Relaxed structures from a DFT study of NiCp2 adsorbed on Ni/Si-terminated NiSi(111) precovered with 5.2 Cl per nm²

They can include metastable forms and reference structures, such as a clean host or a free molecule. Learned potentials proposed many of the starting structures, and made any amorphous part.

A slab (C10Cl8H10Ni57Si64), relaxed in rev-vdW-DF2 with the first 68 atoms held:
149
Lattice="12.7812 0 0 -2.3901 12.0786 0 0 0 30" pbc="T T F"
Si 12.391 1.375 6
Si 5.402 4.395 6
Si 11.195 7.415 6
Si 4.207 10.434 6
Ni 7.761 0.351 6.214
Ni 0.773 3.371 6.214
Ni 6.566 6.391 6.214
Ni -0.422 9.41 6.214
Si 2.795 2.331 6.349
Si 8.588 5.351 6.349
Si 1.6 8.37 6.349
Si 7.393 11.39 6.349
Si 8.068 2.721 6.425
Si 1.08 5.741 6.425
Si 6.873 8.76 6.425
Si -0.115 11.78 6.425
Ni 10.09 1.681 6.56
Ni 3.102 4.701 6.56
Ni 8.895 7.721 6.56
Ni 1.907 10.74 6.56
Si 5.46 0.657 6.774
Si 11.253 3.677 6.774
Si 4.265 6.697 6.774
Si 10.058 9.716 6.774
Ni 4.741 2.824 7.511
Ni 10.534 5.844 7.511
Ni 3.546 8.863 7.511
Ni 9.339 11.883 7.511
Ni 1.213 1.257 7.78
Ni 7.007 4.277 7.78
Ni 0.018 7.296 7.78
Ni 5.811 10.316 7.78
Si 7.483 0.404 8.517
Si 0.494 3.424 8.517
Si 6.288 6.443 8.517
Si -0.701 9.463 8.517
Ni 8.646 2.4 8.731
Ni 1.658 5.42 8.731
Ni 7.451 8.439 8.731
Ni 0.463 11.459 8.731
Si 10.668 1.36 8.866
Si 3.16 1.75 8.942
Si 3.68 4.379 8.866
Si 8.953 4.77 8.942
Si 9.473 7.399 8.866
Si 1.965 7.789 8.942
Si 2.485 10.419 8.866
Si 7.758 10.809 8.942
Ni 5.182 0.71 9.077
Ni 10.975 3.73 9.077
Ni 3.987 6.749 9.077
Ni 9.78 9.769 9.077
Si 6.345 2.706 9.291
Si -0.643 5.725 9.291
Si 5.15 8.745 9.291
Si -1.838 11.765 9.291
Ni -0.167 1.853 10.028
Ni 5.627 4.873 10.028
Ni -1.362 7.892 10.028
Ni 4.432 10.912 10.028
Ni 9.087 0.286 10.296
Ni 2.099 3.305 10.296
Ni 7.892 6.325 10.296
Ni 0.903 9.345 10.296
Si 8.368 2.453 11.033
Si 1.38 5.472 11.033
Si 7.173 8.492 11.033
Si 0.185 11.512 11.033
Ni 9.55 4.481 11.234
Ni 2.566 7.489 11.225
Ni 8.344 10.492 11.197
Ni 3.738 1.458 11.284
Si 5.772 0.391 11.428
Si 11.563 3.404 11.425
Si 4.041 3.826 11.397
Si 4.581 6.44 11.415
Si 9.835 6.845 11.401
Si 10.352 9.439 11.424
Si 2.852 9.853 11.415
Si 11.025 0.787 11.45
Ni -2.137 11.789 11.539
Ni 6.09 2.754 11.612
Ni -0.897 5.783 11.602
Ni 4.889 8.804 11.575
Si 1.416 1.73 11.764
Si 7.236 4.757 11.767
Si 0.277 7.761 11.769
Si 6.057 10.793 11.783
Ni 0.691 3.949 12.64
Ni 7.691 0.921 12.668
Ni -0.558 9.94 12.73
Ni 9.926 2.326 12.828
Ni 2.968 5.359 12.843
Ni 6.413 6.955 12.784
Ni 1.737 11.374 12.816
Ni 8.745 8.37 12.852
Si 8.095 10.477 13.541
Si 3.321 1.335 13.633
Ni 4.473 3.389 13.56
Si 9.204 4.377 13.569
Ni 10.277 6.443 13.574
Si 2.291 7.425 13.58
Ni 3.316 9.517 13.625
Ni 11.567 0.461 13.657
Si -1.57 11.588 13.846
Ni 1.024 1.706 13.948
Ni 6.834 4.538 13.915
Ni -0.107 7.574 13.931
Si 11.834 2.817 14.004
Si 5.207 8.423 13.986
Ni 5.673 10.737 13.96
Si 3.658 11.85 13.999
Si 6.26 2.185 14.074
Si -0.71 5.233 14.062
Si 4.829 5.683 14.124
Si 10.652 8.71 14.094
Si 9.369 0.583 14.277
Si 2.334 3.62 14.269
Si 8.119 6.553 14.27
Si 1.132 9.597 14.258
Cl 7.018 3.162 15.929
Cl 5.932 9.353 15.883
Cl 0.007 6.181 15.97
Cl 10.387 9.284 16.126
Cl 4.535 6.084 16.218
C 2.252 3.647 16.255
Cl 8.057 6.701 16.349
Cl 1.05 10.001 16.327
Cl 9.41 0.838 16.368
H 2.164 4.696 16.557
C 1.181 2.731 16.765
C 3.448 2.928 16.793
H 0.119 2.975 16.794
H 4.452 3.348 16.811
C 1.713 1.429 16.992
C 3.145 1.557 17.013
H 1.143 0.514 17.148
H 3.858 0.749 17.172
Ni 2.321 2.565 18.536
H 2.937 5.125 19.588
H 0.375 4.254 19.708
C 1.264 3.673 19.941
C 2.605 4.133 19.881
C 3.453 3.025 20.234
H 4.541 3.042 20.246
C 1.283 2.289 20.362
H 0.407 1.657 20.487
C 2.629 1.906 20.572
H 2.98 0.924 20.874

A slab (C10Cl8H10Ni57Si64), relaxed in rev-vdW-DF2 with the first 68 atoms held:
149
Lattice="12.7812 0 0 -2.3901 12.0786 0 0 0 30" pbc="T T F"
Si 12.391 1.375 6
Si 5.402 4.395 6
Si 11.195 7.415 6
Si 4.207 10.434 6
Ni 7.761 0.351 6.214
Ni 0.773 3.371 6.214
Ni 6.566 6.391 6.214
Ni -0.422 9.41 6.214
Si 2.795 2.331 6.349
Si 8.588 5.351 6.349
Si 1.6 8.37 6.349
Si 7.393 11.39 6.349
Si 8.068 2.721 6.425
Si 1.08 5.741 6.425
Si 6.873 8.76 6.425
Si -0.115 11.78 6.425
Ni 10.09 1.681 6.56
Ni 3.102 4.701 6.56
Ni 8.895 7.721 6.56
Ni 1.907 10.74 6.56
Si 5.46 0.657 6.774
Si 11.253 3.677 6.774
Si 4.265 6.697 6.774
Si 10.058 9.716 6.774
Ni 4.741 2.824 7.511
Ni 10.534 5.844 7.511
Ni 3.546 8.863 7.511
Ni 9.339 11.883 7.511
Ni 1.213 1.257 7.78
Ni 7.007 4.277 7.78
Ni 0.018 7.296 7.78
Ni 5.811 10.316 7.78
Si 7.483 0.404 8.517
Si 0.494 3.424 8.517
Si 6.288 6.443 8.517
Si -0.701 9.463 8.517
Ni 8.646 2.4 8.731
Ni 1.658 5.42 8.731
Ni 7.451 8.439 8.731
Ni 0.463 11.459 8.731
Si 10.668 1.36 8.866
Si 3.16 1.75 8.942
Si 3.68 4.379 8.866
Si 8.953 4.77 8.942
Si 9.473 7.399 8.866
Si 1.965 7.789 8.942
Si 2.485 10.419 8.866
Si 7.758 10.809 8.942
Ni 5.182 0.71 9.077
Ni 10.975 3.73 9.077
Ni 3.987 6.749 9.077
Ni 9.78 9.769 9.077
Si 6.345 2.706 9.291
Si -0.643 5.725 9.291
Si 5.15 8.745 9.291
Si -1.838 11.765 9.291
Ni -0.167 1.853 10.028
Ni 5.627 4.873 10.028
Ni -1.362 7.892 10.028
Ni 4.432 10.912 10.028
Ni 9.087 0.286 10.296
Ni 2.099 3.305 10.296
Ni 7.892 6.325 10.296
Ni 0.903 9.345 10.296
Si 8.368 2.453 11.033
Si 1.38 5.472 11.033
Si 7.173 8.492 11.033
Si 0.185 11.512 11.033
Ni 9.527 4.462 11.238
Ni 8.352 10.489 11.176
Ni 3.741 1.453 11.265
Ni 2.547 7.502 11.263
Si 11.034 0.78 11.447
Si 11.537 3.382 11.433
Si 4.046 3.812 11.432
Si 4.575 6.436 11.414
Si 9.838 6.831 11.442
Si 10.357 9.425 11.425
Si 2.847 9.867 11.404
Si 5.77 0.386 11.453
Ni -0.935 5.733 11.527
Ni -2.123 11.774 11.537
Ni 6.08 2.734 11.578
Ni 4.887 8.792 11.564
Si 7.243 4.75 11.739
Si 1.452 1.704 11.77
Si 0.239 7.747 11.755
Si 6.063 10.785 11.753
Ni 7.636 0.931 12.746
Ni 0.646 3.924 12.688
Ni -0.556 9.959 12.721
Ni 2.975 5.37 12.817
Ni 6.422 6.981 12.754
Ni 8.753 8.373 12.845
Ni 9.954 2.321 12.866
Ni 1.76 11.392 12.851
Si 8.106 10.465 13.513
Ni 11.609 0.448 13.625
Ni 4.554 3.449 13.618
Si 9.158 4.364 13.614
Ni 10.357 6.436 13.618
Si 2.195 7.386 13.622
Ni 3.316 9.475 13.58
Si 3.425 1.384 13.661
Si -0.374 5.549 13.843
Ni 1.093 1.738 13.945
Ni 6.839 4.72 13.878
Ni -0.135 7.732 13.93
Ni 5.697 10.707 13.905
Si -1.515 11.629 13.861
Si 5.229 8.445 13.987
Si 6.595 2.517 14.064
Si 11.827 2.732 14.134
Si 4.809 5.738 14.149
Si 10.605 8.74 14.124
Si 3.643 11.781 14.117
Si 1.167 9.631 14.246
Si 9.411 0.525 14.265
Si 2.367 3.659 14.251
Si 8.177 6.602 14.251
C 6.601 1.893 15.942
Cl 5.911 9.382 15.898
C 6.116 0.419 15.974
Cl 11.441 3.412 16.112
Cl 10.251 9.367 16.117
Cl 4.542 6.204 16.212
H 7.639 2.035 16.272
Cl 1.97 4.094 16.262
Cl 8.021 6.646 16.333
Cl 0.9 9.592 16.333
Cl 9.588 0.578 16.373
H 4.482 11.816 16.398
C 4.877 0.487 16.806
C 5.598 2.642 16.756
H 5.616 3.728 16.86
C 4.44 1.834 16.971
H 1.856 11.7 16.992
H 3.453 2.17 17.277
Ni 5.731 1.452 18.372
H 8.324 2.159 19.254
H 5.231 11.621 19.285
C 7.008 0.376 19.619
C 7.378 1.752 19.603
C 5.667 0.291 20.125
C 6.268 2.513 20.111
H 6.236 3.595 20.213
H 2.701 11.455 20.242
C 5.228 1.607 20.46
H 4.253 1.873 20.859

A slab (C10Cl8H10Ni57Si64, net moment 1.4 μB), relaxed in rev-vdW-DF2 with the first 68 atoms held:
149
Lattice="12.7812 0 0 -2.3901 12.0786 0 0 0 30" pbc="T T F"
Si 12.391 1.375 6
Si 5.402 4.395 6
Si 11.195 7.415 6
Si 4.207 10.434 6
Ni 7.761 0.351 6.214
Ni 0.773 3.371 6.214
Ni 6.566 6.391 6.214
Ni -0.422 9.41 6.214
Si 2.795 2.331 6.349
Si 8.588 5.351 6.349
Si 1.6 8.37 6.349
Si 7.393 11.39 6.349
Si 8.068 2.721 6.425
Si 1.08 5.741 6.425
Si 6.873 8.76 6.425
Si -0.115 11.78 6.425
Ni 10.09 1.681 6.56
Ni 3.102 4.701 6.56
Ni 8.895 7.721 6.56
Ni 1.907 10.74 6.56
Si 5.46 0.657 6.774
Si 11.253 3.677 6.774
Si 4.265 6.697 6.774
Si 10.058 9.716 6.774
Ni 4.741 2.824 7.511
Ni 10.534 5.844 7.511
Ni 3.546 8.863 7.511
Ni 9.339 11.883 7.511
Ni 1.213 1.257 7.78
Ni 7.007 4.277 7.78
Ni 0.018 7.296 7.78
Ni 5.811 10.316 7.78
Si 7.483 0.404 8.517
Si 0.494 3.424 8.517
Si 6.288 6.443 8.517
Si -0.701 9.463 8.517
Ni 8.646 2.4 8.731
Ni 1.658 5.42 8.731
Ni 7.451 8.439 8.731
Ni 0.463 11.459 8.731
Si 10.668 1.36 8.866
Si 3.16 1.75 8.942
Si 3.68 4.379 8.866
Si 8.953 4.77 8.942
Si 9.473 7.399 8.866
Si 1.965 7.789 8.942
Si 2.485 10.419 8.866
Si 7.758 10.809 8.942
Ni 5.182 0.71 9.077
Ni 10.975 3.73 9.077
Ni 3.987 6.749 9.077
Ni 9.78 9.769 9.077
Si 6.345 2.706 9.291
Si -0.643 5.725 9.291
Si 5.15 8.745 9.291
Si -1.838 11.765 9.291
Ni -0.167 1.853 10.028
Ni 5.627 4.873 10.028
Ni -1.362 7.892 10.028
Ni 4.432 10.912 10.028
Ni 9.087 0.286 10.296
Ni 2.099 3.305 10.296
Ni 7.892 6.325 10.296
Ni 0.903 9.345 10.296
Si 8.368 2.453 11.033
Si 1.38 5.472 11.033
Si 7.173 8.492 11.033
Si 0.185 11.512 11.033
Ni 3.728 1.448 11.248
Ni 9.522 4.469 11.242
Ni 2.537 7.487 11.238
Ni 8.326 10.508 11.243
Si 5.753 0.373 11.431
Si 11.028 0.797 11.448
Si 11.546 3.393 11.427
Si 4.044 3.814 11.448
Si 4.563 6.415 11.427
Si 9.835 6.836 11.447
Si 10.352 9.435 11.425
Si 2.848 9.855 11.449
Ni 6.053 2.717 11.538
Ni -0.936 5.737 11.533
Ni 4.86 8.757 11.535
Ni -2.135 11.779 11.531
Si 1.439 1.709 11.767
Si 7.232 4.728 11.761
Si 0.246 7.744 11.755
Si 6.036 10.769 11.763
Ni 7.632 0.916 12.724
Ni 0.65 3.931 12.712
Ni 6.444 6.953 12.718
Ni -0.542 9.967 12.718
Ni 9.957 2.348 12.845
Ni 2.973 5.366 12.84
Ni 8.763 8.388 12.847
Ni 1.775 11.406 12.857
Ni 11.556 0.424 13.641
Si 3.391 1.377 13.631
Ni 4.565 3.442 13.641
Si 9.177 4.39 13.624
Ni 10.366 6.455 13.632
Si 2.204 7.404 13.617
Ni 3.391 9.478 13.632
Si 7.988 10.434 13.627
Si -0.343 5.587 13.844
Si 5.463 8.615 13.848
Si -1.547 11.632 13.82
Si 6.631 2.569 13.856
Ni 6.867 4.75 13.937
Ni -0.116 7.764 13.931
Ni 5.673 10.796 13.941
Ni 1.076 1.734 13.95
Si 11.818 2.727 14.12
Si 4.83 5.743 14.126
Si 10.629 8.755 14.108
Si 3.632 11.78 14.139
Si 9.373 0.616 14.277
Si 2.379 3.644 14.278
Si 8.183 6.65 14.276
Si 1.21 9.645 14.259
Cl 5.69 0.341 16.148
Cl 11.461 3.466 16.092
Cl 4.52 6.418 16.116
Cl 10.318 9.411 16.123
Cl 9.146 0.884 16.348
Cl 2.126 3.973 16.327
Cl 7.957 6.909 16.337
Cl 1.044 9.798 16.353
H -0.516 11.905 16.624
H 11.991 0.207 16.94
C 1.4 0.476 17.354
C -0.001 0.661 17.536
C 2.08 1.223 18.364
H 3.158 1.276 18.494
H -0.815 9.165 18.568
C -0.19 1.535 18.652
H 11.632 1.867 19.04
H 9.368 9.656 19.091
C 1.096 1.886 19.161
Ni -1.565 11.852 19.282
C -1.195 9.748 19.403
C 10.212 10.014 19.677
H 1.296 2.531 20.013
C -0.413 10.439 20.377
H 0.673 10.457 20.422
C 10.144 10.858 20.831
C -1.304 11.117 21.267
H 9.236 11.249 21.281
H -1.014 11.742 22.107

A slab (C10Cl8H10Ni57Si64, net moment 1.4 μB), relaxed in rev-vdW-DF2 with the first 68 atoms held:
149
Lattice="12.7812 0 0 -2.3901 12.0786 0 0 0 30" pbc="T T F"
Si 12.391 1.375 6
Si 5.402 4.395 6
Si 11.196 7.415 6
Si 4.207 10.434 6
Ni 7.761 0.351 6.214
Ni 0.773 3.371 6.214
Ni 6.566 6.391 6.214
Ni -0.422 9.41 6.214
Si 2.795 2.331 6.349
Si 8.588 5.351 6.349
Si 1.6 8.37 6.349
Si 7.393 11.39 6.349
Si 8.068 2.721 6.425
Si 1.08 5.741 6.425
Si 6.873 8.76 6.425
Si -0.115 11.78 6.425
Ni 10.09 1.681 6.56
Ni 3.102 4.701 6.56
Ni 8.895 7.72 6.56
Ni 1.907 10.74 6.56
Si 5.46 0.657 6.774
Si 11.253 3.677 6.774
Si 4.265 6.697 6.774
Si 10.058 9.716 6.774
Ni 4.741 2.824 7.511
Ni 10.534 5.844 7.511
Ni 3.546 8.863 7.511
Ni 9.339 11.883 7.511
Ni 1.213 1.257 7.78
Ni 7.006 4.277 7.78
Ni 0.018 7.296 7.78
Ni 5.811 10.316 7.78
Si 7.483 0.404 8.517
Si 0.494 3.424 8.517
Si 6.288 6.444 8.517
Si -0.7 9.463 8.517
Ni 8.646 2.4 8.731
Ni 1.658 5.42 8.731
Ni 7.451 8.439 8.731
Ni 0.463 11.459 8.731
Si 10.668 1.36 8.866
Si 3.16 1.75 8.942
Si 3.68 4.38 8.866
Si 8.953 4.77 8.942
Si 9.473 7.399 8.866
Si 1.965 7.789 8.942
Si 2.485 10.419 8.866
Si 7.758 10.809 8.942
Ni 5.182 0.71 9.077
Ni 10.975 3.73 9.077
Ni 3.987 6.749 9.077
Ni 9.78 9.769 9.077
Si 6.345 2.706 9.291
Si -0.643 5.725 9.291
Si 5.15 8.745 9.291
Si -1.838 11.765 9.291
Ni -0.166 1.853 10.028
Ni 5.627 4.873 10.028
Ni -1.362 7.892 10.028
Ni 4.432 10.912 10.028
Ni 9.087 0.286 10.296
Ni 2.099 3.306 10.296
Ni 7.892 6.325 10.296
Ni 0.904 9.345 10.296
Si 8.368 2.453 11.033
Si 1.38 5.472 11.033
Si 7.173 8.492 11.033
Si 0.185 11.512 11.033
Ni 3.729 1.448 11.248
Ni 9.522 4.469 11.242
Ni 2.537 7.487 11.237
Ni 8.326 10.508 11.243
Si 5.754 0.374 11.431
Si 11.028 0.797 11.448
Si 11.546 3.394 11.427
Si 4.044 3.814 11.448
Si 4.563 6.415 11.427
Si 9.835 6.836 11.448
Si 10.352 9.435 11.425
Si 2.849 9.855 11.449
Ni 6.053 2.718 11.538
Ni -0.936 5.737 11.533
Ni 4.861 8.757 11.535
Ni -2.134 11.779 11.531
Si 1.44 1.709 11.767
Si 7.232 4.728 11.761
Si 0.247 7.744 11.755
Si 6.036 10.769 11.763
Ni 7.633 0.916 12.724
Ni 0.65 3.931 12.711
Ni 6.445 6.953 12.718
Ni -0.542 9.968 12.718
Ni 9.957 2.349 12.845
Ni 2.974 5.367 12.84
Ni 8.764 8.389 12.847
Ni 1.776 11.407 12.858
Ni 11.558 0.425 13.641
Si 3.392 1.378 13.631
Ni 4.566 3.443 13.641
Si 9.178 4.391 13.624
Ni 10.367 6.456 13.632
Si 2.205 7.404 13.617
Ni 3.392 9.479 13.631
Si 7.989 10.435 13.627
Si -0.342 5.588 13.844
Si 5.464 8.615 13.848
Si -1.546 11.632 13.821
Si 6.632 2.57 13.856
Ni 6.868 4.751 13.937
Ni -0.116 7.765 13.931
Ni 5.674 10.796 13.941
Ni 1.076 1.735 13.95
Si 11.819 2.728 14.119
Si 4.831 5.743 14.126
Si 10.63 8.757 14.109
Si 3.633 11.78 14.139
Si 9.374 0.616 14.277
Si 2.379 3.645 14.278
Si 8.184 6.651 14.276
Si 1.212 9.644 14.258
Cl 5.692 0.341 16.149
Cl 11.46 3.468 16.091
Cl 4.521 6.418 16.116
Cl 10.323 9.415 16.124
Cl 9.153 0.881 16.349
Cl 2.125 3.977 16.326
Cl 7.958 6.911 16.337
Cl 1.051 9.791 16.353
H -0.473 11.913 16.62
H 12.037 0.237 16.933
C 1.447 0.486 17.35
C 0.047 0.684 17.53
C 2.132 1.226 18.362
H 3.211 1.269 18.493
C -0.135 1.559 18.646
H -0.772 9.178 18.577
H 11.689 1.899 19.033
H 9.405 9.672 19.068
C 1.152 1.897 19.159
Ni -1.527 11.866 19.277
C -1.162 9.762 19.406
C 10.243 10.03 19.663
H 1.353 2.539 20.012
C -0.391 10.453 20.389
H 0.695 10.47 20.447
C 10.161 10.875 20.815
C -1.292 11.134 21.267
H 9.248 11.268 21.253
H -1.014 11.759 22.11

A slab (Cl8Ni56Si64), relaxed in rev-vdW-DF2 with the first 68 atoms held:
128
Lattice="12.7812 0 0 -2.3901 12.0786 0 0 0 30" pbc="T T F"
Si 12.391 1.375 6
Si 5.402 4.395 6
Si 11.195 7.415 6
Si 4.207 10.434 6
Ni 7.761 0.351 6.214
Ni 0.773 3.371 6.214
Ni 6.566 6.391 6.214
Ni -0.422 9.41 6.214
Si 2.795 2.331 6.349
Si 8.588 5.351 6.349
Si 1.6 8.37 6.349
Si 7.393 11.39 6.349
Si 8.068 2.721 6.425
Si 1.08 5.741 6.425
Si 6.873 8.76 6.425
Si -0.115 11.78 6.425
Ni 10.09 1.681 6.56
Ni 3.102 4.701 6.56
Ni 8.895 7.721 6.56
Ni 1.907 10.74 6.56
Si 5.46 0.657 6.774
Si 11.253 3.677 6.774
Si 4.265 6.697 6.774
Si 10.058 9.716 6.774
Ni 4.741 2.824 7.511
Ni 10.534 5.844 7.511
Ni 3.546 8.863 7.511
Ni 9.339 11.883 7.511
Ni 1.213 1.257 7.78
Ni 7.007 4.277 7.78
Ni 0.018 7.296 7.78
Ni 5.811 10.316 7.78
Si 7.483 0.404 8.517
Si 0.494 3.424 8.517
Si 6.288 6.443 8.517
Si -0.701 9.463 8.517
Ni 8.646 2.4 8.731
Ni 1.658 5.42 8.731
Ni 7.451 8.439 8.731
Ni 0.463 11.459 8.731
Si 10.668 1.36 8.866
Si 3.16 1.75 8.942
Si 3.68 4.379 8.866
Si 8.953 4.77 8.942
Si 9.473 7.399 8.866
Si 1.965 7.789 8.942
Si 2.485 10.419 8.866
Si 7.758 10.809 8.942
Ni 5.182 0.71 9.077
Ni 10.975 3.73 9.077
Ni 3.987 6.749 9.077
Ni 9.78 9.769 9.077
Si 6.345 2.706 9.291
Si -0.643 5.725 9.291
Si 5.15 8.745 9.291
Si -1.838 11.765 9.291
Ni -0.167 1.853 10.028
Ni 5.627 4.873 10.028
Ni -1.362 7.892 10.028
Ni 4.432 10.912 10.028
Ni 9.087 0.286 10.296
Ni 2.099 3.305 10.296
Ni 7.892 6.325 10.296
Ni 0.903 9.345 10.296
Si 8.368 2.453 11.033
Si 1.38 5.472 11.033
Si 7.173 8.492 11.033
Si 0.185 11.512 11.033
Ni 3.746 1.442 11.205
Ni 9.53 4.468 11.242
Ni 2.53 7.482 11.233
Ni 8.334 10.519 11.293
Si 5.756 0.366 11.415
Si 11.034 0.797 11.392
Si 11.554 3.402 11.422
Si 4.037 3.817 11.443
Si 4.555 6.415 11.43
Si 9.838 6.839 11.447
Si 10.357 9.443 11.433
Ni -0.93 5.74 11.535
Ni 4.858 8.757 11.534
Si 2.847 9.841 11.469
Ni 6.055 2.731 11.565
Ni -2.101 11.804 11.577
Si 1.458 1.722 11.76
Si 7.243 4.727 11.757
Si 0.236 7.757 11.767
Si 6.024 10.772 11.771
Ni 7.686 0.902 12.589
Ni 0.641 3.922 12.728
Ni 6.443 6.92 12.722
Ni 9.96 2.328 12.818
Ni 2.966 5.372 12.839
Ni -0.573 9.997 12.782
Ni 1.745 11.409 12.836
Ni 8.756 8.361 12.863
Ni 11.469 0.384 13.57
Si 3.455 1.416 13.559
Ni 4.53 3.464 13.642
Si 9.187 4.345 13.628
Ni 10.354 6.427 13.623
Si 2.207 7.427 13.62
Ni 3.389 9.515 13.659
Si 7.968 10.395 13.665
Si 5.452 8.599 13.84
Ni 1.08 1.647 13.92
Ni 6.856 4.596 13.918
Si -0.362 5.57 13.861
Ni -0.123 7.758 13.934
Si 6.448 2.353 13.962
Ni 5.65 10.795 13.958
Si -1.786 11.45 14.014
Si 3.667 11.912 13.995
Si 11.823 2.682 14.095
Si 4.855 5.727 14.116
Si 10.598 8.733 14.179
Si 9.318 0.628 14.253
Si 2.341 3.634 14.284
Si 8.162 6.564 14.259
Si 1.196 9.663 14.28
Cl 1.247 0.325 15.906
Cl 11.512 3.228 16.105
Cl 4.535 6.418 16.088
Cl 10.369 9.14 16.24
Cl 8.919 0.921 16.279
Cl 2.15 3.956 16.324
Cl 7.921 6.744 16.312
Cl 1.156 9.887 16.348
